- the reaction Al(CH3CH(CH2)CH3)I2* → Al(CH3CH(CH2)CH3)I* + I* on Al/Cu-terminated η2-CuAl(001) (axes b < c < a): harmonic transition-state theory on RPBE//rev-vdW-DF2 (remark: no saddle was found on the path) log10 of the forward rate constant in s⁻¹ (200 °C) 10.8, log10 of the forward rate constant in s⁻¹ (300 °C) 11.4, log10 of the forward rate constant in s⁻¹ (400 °C) 11.8, log10 of the backward rate constant in s⁻¹ (300 °C, per site at unit coverages) 11.7, log10 of the reaction probability per collision from the gas (300 °C) 0.0
- amorphous In-Ga-Zn-O (In:Ga:Zn = 1:4:1), O atom (bonded to 3 In; 2.38 Å from the defect) at interstitial H (charge -1; as a hydroxyl; nearest metals Ga at 2.4 Å, In at 2.7 Å, Ga at 3.0 Å, Ga at 3.3 Å and Ga at 3.4 Å): HSE06 on r²SCAN geometries (remark: such values missed their lab check; a learned potential made the glass; metals trap two of the electrons, and in HSE06 such forms are almost never as stable as charge +1; includes a lasting rearrangement of the glass) quadrupole coupling C_Q of ¹⁷O 5.17 MHz
- deposition of Al₃Ta(s) from TaI₅(g) and 3 Al(CH₃)₃(g), releasing 2 C₂H₆(g) and 5 CH₃I(g): ωB97M-V with measured sublimation enthalpies and rev-vdW-DF2's formation energy of the solid (remark: this method missed its lab check) reaction enthalpy at 298 K 0.95 eV
- Br-doped HfS₂ (P3̅m1), 5.56% Br_S, 1.7×10²¹ cm⁻³, bulk layered compound, periodic impurities in the neutral charge state, lattice vectors from r2SCAN+rVV10 before doping, SOC off: r²SCAN on r²SCAN+rVV10 geometries (remark: the same calculation in HSE06 missed its lab check) calculated change in the band gap (undoped host with as many electrons in jellium) 0.029 eV, optical effective mass (undoped host with as many electrons in jellium) 0.720 m_e, unscreened plasma energy (undoped host with as many electrons in jellium) 1.78 eV
- AlNTi₂ [P6₃/mmc], diffusion of interstitial chlorine, 2D diffusion in (001), highest-energy transition state, Cl next to 3 Al + 3 Ti + 1 N: DFT-r2SCAN shortest Cl-Al distance 2.28 Å, shortest Cl-Ti distance 2.34 Å, shortest Cl-N distance 2.80 Å, distance of Cl from the nearest ideal Al site 1.79 Å, length of Cl's hop 2.98 Å
- anatase (titanium dioxide), titanium-site nickel, total magnetic moment 1 μB for q = +1 and 0 μB for q = 0: HISS (remark: the same atoms are lower as another defect) mass-weighted displacement ΔQ between the charge states (+1/0) 2.63 amu^½ Å, largest displacement of an atom between the charge states (+1/0) 0.29 Å
- cubic yttrium oxide, silicon-silicon pair (Si(Y)–Si(Y)), ground-state structure at each charge state q: DD-r²SCAN (remark: not checked against measurements) relaxation volume (charge +2, Fermi level at the valence band top) -26.4 Å³, relaxation volume (charge +2, Fermi level at the conduction band bottom) -17.0 Å³, slope of the formation energy with tensile biaxial strain in the (001) plane (charge +2, Fermi level at the valence band top, minimum over orientations) 121 meV/%, slope of the formation energy with tensile biaxial strain in the (001) plane (charge +2, Fermi level at the valence band top, maximum over orientations) 360 meV/%, slope of the formation energy with tensile strain under uniaxial stress along [110] (charge +2, Fermi level at the valence band top, minimum over orientations) -15 meV/%, slope of the formation energy with tensile strain under uniaxial stress along [110] (charge +2, Fermi level at the valence band top, maximum over orientations) 167 meV/%
- intermediate in the aqueous cleavage of the Si-O bond of Si(OSiH3)2F-OSiH3 (a cluster model of SiO2) by water (helped by acetic acid), 3 further explicit waters, etchant at 1 mol/L, associative path; at this point: adduct: B3LYP-D4/C-PCM Si-O distance (bond to the leaving group) 1.664 Å
- (101)-oriented alpha-cristobalite SiO₂ with 4.9 Q3 Si-OH surface sites per nm², band of the Si-O stretch of OH bonded to Si (mixed with the bend of OH bonded to Si; motion of the slab's own bonds; 7 modes per cell) at the reacting site before the step O-SiMe3* + BCl3 → O-BCl2* + SiMe3Cl (earlier: SiMe3(NMe2) binds at O-H and loses NMe2 as HNMe2), lateral cell size 1.6 nm²: DFT-PBEsol (remark: not checked against measurements; rough, from few k-points) infrared intensity (per cell, summed over both in-plane directions) 660 km/mol
- surface step Rh(CH₂CHCH₂)₃* + O* → Rh(CH₂CHCH₂)₂* + CH₂CH(CH₂)O* on the (100) face of rhodium: optB88-vdW//rev-vdW-DF2 (remark: the same calculation in rev-vdW-DF2 missed its lab check; a bond is so stretched that an adsorbate may be little more than its pieces; the barrier may be far too high, as the path may not begin at the reactant's lowest pose; the path may not begin at the reactant's pose; DFT didn't follow the whole path) activation barrier from the separately adsorbed reactants 1.15 eV
- the reaction SiH3N(CH3)2* → SiH2N(CH3)2* + H* on Si-terminated IrSi(011) (axes b < a < c) precovered with 3.8 N(CH3)2 per nm², 1.57 nm² cell: r²SCAN+rVV10//rev-vdW-DF2 (remark: the same calculation in rev-vdW-DF2 missed its lab check on clean surfaces' barriers; the layer rearranges into a higher form than its reference, and a lower one may exist; any barrier to entering the layer is left out) energy of the transition state relative to the gas-phase reactant -0.42 eV
- an antiparallel bilayer of CdI2-type CaBr2 in AbC CbA stacking, sites lettered from the bottom, anions in capitals: optB86b-vdW (remark: not checked against measurements; sensitive to the choice of valence shells) energy relative to AbC AcB stacking 68.02 meV per unit cell, interlayer spacing between the facing atomic planes 3.829 Å